First-principles data

compound	space group	functional	result
Mo$_{2}$Pt$_{2}$Se$_{5}$Te$_{3}$	P3m1	rVV10	density 7.871 g/cm³; mean distance to the nearest neighbour 2.647 Å; lattice constant a 3.730 Å; lattice constant c 23.81 Å; mean distance from the Mo site to its 6 nearest neighbours 2.716 Å
Pb$_{3}$GeSe$_{4}$	R$\bar{3}$m	hybrid DFT (HSE06)	density 7.643 g/cm³; mean distance to the nearest neighbour 2.994 Å; lattice constant a 4.255 Å; lattice constant c 42.00 Å; mean distance from the Ge site to its 6 nearest neighbours 2.880 Å